Compound, System, Theory, Remark, Result
C substituting for O near the a-HfO₂/a-InGa₃Zn₂O₈ interface, 0.1 Å from interface 1 on the amorphous HfO₂ side, HISS, one site in one model; one charge is only metastable; includes a wider rearrangement of the stack; its depth differs with its charge; the same calculation in HSE06 missed its lab check, +6/+2 CTL referenced to the VBM of amorphous InGa₃Zn₂O₈ 4.06 eV; +4/+3 CTL referenced to the VBM of amorphous InGa₃Zn₂O₈ 4.99 eV; +2/+1 CTL referenced to the VBM of amorphous InGa₃Zn₂O₈ 4.34 eV; +2/-2 CTL referenced to the VBM of amorphous InGa₃Zn₂O₈ 4.21 eV
substitutional N on an O site with added H near the amorphous Al₂O₃/amorphous InGa₃Zn₂O₈ interface, 6.3 Å from interface 1 on the amorphous InGa₃Zn₂O₈ side, HSE06 hybrid DFT, one site in one model; the glass itself may hold the carrier; the passivant doesn't stay bonded at the defect; includes a wider rearrangement of the stack; an unsure charge correction; this method missed its lab check, +5/+4 CTL referenced to the VBM of amorphous InGa₃Zn₂O₈ 2.63 eV; +5/0 CTL referenced to the VBM of amorphous InGa₃Zn₂O₈ 2.66 eV; +4/0 CTL referenced to the VBM of amorphous InGa₃Zn₂O₈ 2.66 eV